formula	space group	system	theory	result
rhombohedral Pd₃Zn₂Al₂ intermetallic	R3̄m	(0001) surface, 13.6 Å thin film	mTASK	density of states within about 0.2 eV of the Fermi level 0.288 states/eV per atom
Y2CrPt3Si4	P-4m2	neutral H interstitial, 30-atom cell, from the pure elements	SevenNet-l3i5 (machine-learned potential)	defect formation energy 0.40 eV
monoclinic CsZnInP₂ (cesium zinc indium phosphide)	C2/m	(0 1 0) surface, 6.2 Å thin film	HSE	ionization potential 3.95 eV
triclinic Hf₂Zr₅TaON₇	P1	middle dopant pair	PET-OMat-S (machine-learned potential)	interaction energy of the pair (negative for attraction) 0.059 eV
In2CrMnO6	P1	neutral O vacancy (site 2 of 6), 30-atom cell	HSE	mean outward shift of the defect site's first shell of neighbours -0.009 Å; largest shift of a host atom 0.138 Å
tetragonal Fe₁₁Co₅ intermetallic	P4/mmm	V(Co) (q = 0) (site 2 of 3), 32 atoms per supercell	DFT-LDA	density of states within about 0.4 eV of the Fermi level 0.847 states/eV per atom; spin polarisation near the Fermi level -22.58 %; net spin moment of the cell 70.8 μB; largest spin moment on one atom 2.593 μB
CaAu2GaAl	P4/nmm	(100) surface, 8.6 Å film	HSE	computed band gap 0.00 eV
orthorhombic ordered Hg₀.₆Zn₀.₄Te	Imm2	-	HSE	lattice constant a 4.516 Å; lattice constant b 22.57 Å; lattice constant c 6.405 Å; density 6.971 g/cm³; mean distance to the nearest neighbour 2.719 Å; shortest distance between two atoms 2.664 Å
rhombohedral V₇Ni₆ intermetallic	R3̄m	Nb(V) (6-fold site), 1 of 28 replaced	HSE12s	density of states within about 0.4 eV of the Fermi level 0.782 states/eV per atom
Sr2PtNi3Sb4	P-4m2	neutral Sb vacancy (site 2 of 3), 30-atom cell	optB88-vdW	density of states within about 0.4 eV of the Fermi level 0.601 states/eV per atom
hexagonal TaIrRh intermetallic	P6₃/mmc	(101̄0) surface, 7.6 Å thin film	HSE	computed band gap 0.00 eV
tetragonal Zn₂GeO₄	I4₁/amd	Sn(Ge), 1 of 4 replaced	r²SCAN	substitution energy 0.67 eV